Calculations on the reaction MoOI2* → MoOI* + I* on Si-terminated Mo5Si3(110) with optB88-vdW//rev-vdW-DF2 (remark: this method puts whole depositions too far uphill) yield a ΔE of reaction with adsorbates at infinite separation of -0.17 eV.
With RPBE//rev-vdW-DF2, we obtain for the reaction CHC(CF3)O* → CC(CF3)O* + H* on Rh(100) (remark: not checked against measurements) a ΔE of reaction with adsorbates at infinite separation of 0.16 eV.
Calculations on the reaction Te (adatom) + Si (top layer) → Te (top layer) + Si (adatom) (an adatom's exchange into the top layer) on bare Si0.75Ge0.25(001)-2×1 surface, epitaxially strained to silicon (−1.0%) (2.36 nm² cell) with r²SCAN+rVV10 (remark: not checked against measurements; a bare dimer is flat rather than buckled in some state; one random arrangement of the alloy) yield an E_rxn of 0.91 eV.
With RPBE//rev-vdW-DF2, we obtain for the reaction SiHCl3* → SiHCl2* + Cl* on Si-terminated CoSi2(111) precovered with 5.4 Co per nm² (1.12 nm² cell) (remark: not checked against measurements; it may split as it lands) a ΔE of reaction with adsorbates at infinite separation of -1.51 eV.
With optB88-vdW//rev-vdW-DF2, we obtain for the reaction CHCCHCHC* → CCHCHC* + CH* on Pt(111) (remark: not checked against measurements) a ΔE of reaction with adsorbates at infinite separation of -0.18 eV.
With optB88-vdW//rev-vdW-DF2, we obtain for the bond-breaking step HCOOH* → COOH* + hydrogen adatom on molybdenum (110) with a preadsorbed (CH3)3CN density of 2.9 nm⁻² (1.75 nm² cell) (remark: not checked against measurements) a ΔE of reaction with adsorbates at infinite separation of -0.68 eV.
With rev-vdW-DF2, we obtain for splitting of HCOOH* into HCO* and OH* on the (0001) face of ruthenium with preadsorbed chlorine at 5.9 × 10¹⁴ cm⁻² (1.02 nm² cell) (remark: not checked against measurements) a ΔE of reaction with adsorbates at infinite separation of 0.12 eV.
Calculations on the reaction CH3* + H* → CH4(g) (recombinative desorption) at facing atoms of two dimer rows (Ge-CH3 and Ge-H) on clean Si(001)-(2×1) apart from the reaction site (2.36 nm² cell) with RPBE//r²SCAN+rVV10 (remark: not checked against measurements; a bare dimer is flat rather than buckled in some state; a state with two lone dangling bonds may have a lower, spin-polarized form) yield a reaction energy ΔEr to the isolated products of -0.05 eV.